Simulation summary

At the r2SCAN+rVV10 level, an Al atom (bonded to O and 2 C, and to O of the surface) of intact adsorbed AlMe2(OiPr) on hydroxyl-free, siloxane-reconstructed α-quartz SiO2(0001) surface (0.70 nm⁻² coverage) shows a r(Al-O) of 1.81 Å, an Al-C bond length (min) of 1.94 Å, a longest Al-C bond distance of 1.95 Å, a d(Al–O_surf) of 1.96 Å and a height h above the top non-H atom of the adsorbate-free slab of 2.0 Å.